Formula & Symmetry & Case & lab value & Method & Remark & Result \\
\hline
(010) orthorhombic ordered Al0.5In0.25Ga0.25Te0.75Se0.25 surface & No. 71 & thickness t = 11.7 Å & - & DFT (LDA) & - & density of states within about 0.2 eV of the Fermi level 0.422 states/eV per atom \\
CoFe & P-6m2 & - & CoFe (Pm-3m): ordered moment = 2.9 μB (for Fe, ordered alloy, neutron diffraction and magnetometer) & DFT-PBEsol & not the ground state & density of states within about 0.2 eV of the Fermi level 1.455 states/eV per atom; mean Fermi velocity 2.325 10⁵ m/s; spin polarisation near the Fermi level -70.22 %; largest spin moment on one atom 2.469 μB \\
(111) face-centered cubic barium surface & - & thickness t = 7.1 Å & - & DFT (LDA) & - & density of states within about 0.2 eV of the Fermi level 1.905 states/eV per atom \\
monoclinic CoGe & C2/m & (100) surface, 11.4 Å film & - & DFT-r2SCAN & - & density of states within about 0.2 eV of the Fermi level 0.618 states/eV per atom \\
tetragonal InYN2 & No. 123 & - & - & DFT-PBE & - & density of states within about 0.2 eV of the Fermi level 0.020 states/eV per atom \\
(10-10) hexagonal Al5Nb surface & No. 182 & thickness t = 4.3 Å & - & DFT-PBE & - & density of states within about 0.2 eV of the Fermi level 0.817 states/eV per atom \\
tetragonal ruthenium dioxide (RuO2) & No. 136 & (100) surface, thickness t = 11.2 Å & - & DFT-PBE & - & density of states within about 0.2 eV of the Fermi level 0.579 states/eV per atom \\
rhombohedral Sb & R-3m & - & - & PBEsol+D3(BJ) & doubtful & density of states within about 0.2 eV of the Fermi level 0.062 states/eV per atom \\